Simulation summary

According to SCAN+rVV10, the (110) surface of Co2AlSi [P4/mmm] (3.8 Å film) has a D(E) averaged from about 0.2 eV below to about 0.2 eV above EF of 0.305 states/eV per atom, a spin polarization around the Fermi energy of 7.20 % and a maximum spin magnetic moment on a single atom of 1.093 μ_B. According to HSE, a neutral missing titanium atom (v_{Ti}) in TiRhP [No. 157] (27-atom cell) has a D(E) averaged from about 0.4 eV below to about 0.4 eV above EF of 0.509 states/eV per atom. At the GGA-PBEsol level, the (100) surface plane of ScCoFeGe2 [No. 119] (7.7 Å film) (remark: doubtful) shows an average nearest-neighbour interatomic distance of 2.360 Å, a z_max − z_min of the slab's atomic positions of 6.764 Å and a shortest interatomic distance of 2.260 Å. According to r²SCAN+SOC, BaCaLa [No. 129] has a calculated energy band gap of 0.00 eV. At the MS-B86bl level, CrAlSe3 [No. 36] shows a maximum spin magnetic moment on a single atom of 3.082 μ_B. According to r²SCAN, the neutral chlorine self-interstitial (Cl_{i}) in KGeVCl6 [No. 149] (27-atom cell, from the pure elements) has a ΔEf of -0.49 eV. At the TM level, MgGa5 [No. 155] shows a D(E) averaged from about 0.4 eV below to about 0.4 eV above EF of 0.384 states/eV per atom. According to r²SCAN, a phosphorus dopant on a silicon site (P_{Si}) in Sc2SiTe [No. 166] (1 in 7) has an a of 3.985 Å, a c-axis lattice parameter of 20.07 Å, an average distance from the dopant site to its 6 nearest neighbors of 2.697 Å and a relative change in mean atomic volume of -0.770 %. At the PET-OMAD-S (machine-learned potential) level, a neutral In vacancy in a sheet of InSb2Se (36-atom cell, from the pure elements) shows a ΔEf of 1.57 eV. According to GGA-PBEsol, a tungsten dopant on a gold site (W_{Au}) in β-Ti3Au [No. 223] (25% W) has a D(E) averaged from about 0.4 eV below to about 0.4 eV above EF of 1.257 states/eV per atom. At the r²SCAN level, TiTaNbMo6 [No. 42] shows a ΔHf of -0.08 eV atom⁻¹. At the HISS+SOC level, a sheet of beta-CuI [No. 164] (1 layer) shows a calculated energy band gap of 3.55 eV. When bulk CuI (F-43m) is measured, the band gap is 3.1 eV (approximate value). According to CAM-B3LYP, a chlorine dopant on a selenium site (Cl_{Se}) in Sn3SeTe2 [No. 164] (1 in 4) (remark: doubtful) has a net spin magnetization integrated over the cell of 1 μ_B. At the GGA-PBEsol level, a zinc dopant on a manganese site (Zn_{Mn}) (next to 4 Co and 4 Mn) in Mn2CoSn [No. 216] (1 in 16) (remark: doubtful: the cells may be in different spin or electronic states, so their differences needn't come from the stated change) shows a D(E) averaged from about 0.4 eV below to about 0.4 eV above EF of 0.921 states/eV per atom, a spin polarization around the Fermi energy of 0.75 %, a net spin magnetization integrated over the cell of 26.56 μ_B and a maximum spin magnetic moment on a single atom of 3.084 μ_B. At the HSE level, ordered Hf1.5Zr0.5Mn [No. 123] shows a D(E) averaged from about 0.4 eV below to about 0.4 eV above EF of 0.660 states/eV per atom. At the PBEsol+DMFT level, ordered Rh4Ni3Sn0.5Ge0.5 [No. 65] shows a highest long-lived on-site d-electron moment in the paramagnetic (PM) phase of 0.259 μ_B, a maximum equal-time d-shell moment of 1.230 μ_B and a mass enhancement m*/m of 1.489.